DFT results

At the r2SCAN meta-GGA level, NaO5Pb3Pm (P21/m) shows a volume of 20 Å³ per atom.

According to r2SCAN meta-GGA, W7Mo (Im-3m) has a volume of 16 Å³ per atom.

According to r²SCAN+rVV10, Ag3NbS5Zr (P1) has a volume of 20 Å³ per atom.

According to r2SCAN meta-GGA, NZnZr (I4/mmm) has a volume of 14 Å³ per atom.

At the r²SCAN+rVV10 level, Ga3Se4 (P-1) shows a volume of 25 Å³ per atom.

According to r²SCAN+rVV10, MgZrSe3 (C2/m) has a volume of 24 Å³ per atom.

According to r2SCAN meta-GGA, Ge4La5Y (Cc) has a volume of 30 Å³ per atom.

According to r2SCAN meta-GGA, BaO3Si (Pbcm) has a volume of 14 Å³ per atom.

At the r2SCAN meta-GGA level, C6N12Na3PbTi2 (P-31m) shows a volume of 13 Å³ per atom.

According to r2SCAN meta-GGA, BiGdO3 (P63/mmc) has a volume of 17 Å³ per atom.

At the r2SCAN meta-GGA level, BaSbTe4Zn (I4/mcm) shows a volume of 38 Å³ per atom.

According to r²SCAN+rVV10, Ge7Rb7SiTe12Tl (R3) has a volume of 36 Å³ per atom.

According to r²SCAN+U, NbNi3O6 (C2/c) has a volume of 10 Å³ per atom.

At the r2SCAN meta-GGA level, Be16CoFe3Si4 (P-43m) shows a volume of 8 Å³ per atom.

At the r2SCAN meta-GGA level, CaYH4 (P4/mmm) shows a volume of 12 Å³ per atom.

At the r²SCAN+rVV10 level, As2Nb3Rh2 (Pnma) shows a volume of 16 Å³ per atom.

At the r2SCAN meta-GGA level, BOV3 (Cmcm) shows a volume of 10 Å³ per atom.

According to r2SCAN meta-GGA, Cr3Cs2H12K (Pmna) has a volume of 14 Å³ per atom.

At the r2SCAN meta-GGA level, As5CoFe4Li5 (P4/n) shows a volume of 16 Å³ per atom.

According to r²SCAN+rVV10, SnGe2O5 (P-1) has a volume of 12 Å³ per atom.

According to r2SCAN meta-GGA, O4TiTl4 (P21/m) has a volume of 22 Å³ per atom.

According to r2SCAN meta-GGA, B4CoV (P2/m) has a volume of 8 Å³ per atom.

According to r2SCAN meta-GGA, Mn4Cu3Ga (P4/mmm) has a volume of 13 Å³ per atom.

At the HSEsol level, Cs2NbRbSe4 (Pnma) shows a volume of 38 Å³ per atom.

According to DFT (PBEsol), Pd5Te (P6322) has a volume of 16 Å³ per atom.

At the r²SCAN+rVV10 level, Ge2S7V (C2/m) shows a volume of 21 Å³ per atom.

At the r2SCAN meta-GGA level, La5V14Al12 (P-4m2) shows a volume of 19 Å³ per atom.

At the r2SCAN meta-GGA level, Cu19Pt13 (Fm-3m) shows a volume of 13 Å³ per atom.

According to r2SCAN meta-GGA, Cu2IrO5Sr2 (I4/mmm) has a volume of 13 Å³ per atom.

According to r2SCAN meta-GGA, NiPd2Cu (Fm-3m) has a volume of 13 Å³ per atom.

At the r²SCAN+rVV10 level, Zr3CO4 (Pnma) shows a volume of 11 Å³ per atom.

According to r2SCAN meta-GGA, FeNaSe2 (P3m1) has a volume of 24 Å³ per atom.